Calculations on a 2D sheet of Zr₂Sn₂S₇Se (Pm) (thickness 1 layer) with rVV10 yield a formation energy of -0.9 eV per atom.

With LDA, we obtain for Sc₈CdAg₃ (C2/m) (remark: doubtful: it includes the strain energy of another functional's geometry) a formation energy of -0.1 eV per atom.

Calculations on Hf4Cu11Ni (Cm) with r2SCAN yield a formation energy of -0.2 eV per atom.

Calculations on Ba₂Cu₃AgO₄ (C2/m) with MS2 (remark: doubtful: it includes the strain energy of another functional's geometry) yield a formation energy of -1.4 eV per atom.

Calculations on Tl₅InS₄ (C2/m) with r2SCAN+rVV10 yield a formation energy of -0.5 eV per atom.

With r2SCAN, we obtain for Mn₂Co₃Si (Cmmm) a formation energy of -0.4 eV per atom.

Calculations on GaI₂ (C2) with PET-OMat-S (machine-learned potential) yield a formation energy of -0.6 eV per atom.

Calculations on Ti2W2Co3PtSi8 (C2/m) with PBEsol yield a formation energy of -0.4 eV per atom.

Calculations on SrCu2Sn (P63/mmc) with HSE06 (remark: doubtful: it includes the strain energy of another functional's geometry) yield a formation energy of -0.3 eV per atom.

Calculations on CaPtSi (P2₁3) with HSE06 yield a formation energy of -1.0 eV per atom.

Calculations on AgIn₂Te₃I (Cm) with HSE06 (remark: doubtful: it includes the strain energy of another functional's geometry) yield a formation energy of -0.5 eV per atom.

With r2SCAN, we obtain for Ag₃SiTe₄ (I4̄2m) a formation energy of -0.1 eV per atom.

With PET-OMAD-S+D3(BJ) (machine-learned potential), we obtain for BaGaAlSeS₃ (Aem2) a formation energy of -1.4 eV per atom.

Calculations on pyrochlore Sc₂Si₂O₇ (Fd3̄m) with OFR2 (remark: doubtful: it includes the strain energy of another functional's geometry) yield a formation energy of -3.2 eV per atom.

With BEEF-vdW, we obtain for Y4Hf2As5P (Cm) (remark: doubtful: it includes the strain energy of another functional's geometry) a formation energy of -1.4 eV per atom.

With SG4, we obtain for BaPd2Ag4 (I4/mmm) (remark: doubtful: it includes the strain energy of another functional's geometry) a formation energy of -0.1 eV per atom.